Simulation summary

When tetragonal GaNi<sub>4</sub>Pt<sub>4</sub> in I4/mmm is calculated with GAM (remark: doubtful: it includes the strain energy of another functional's geometry), the formation energy is -0.24 eV per atom.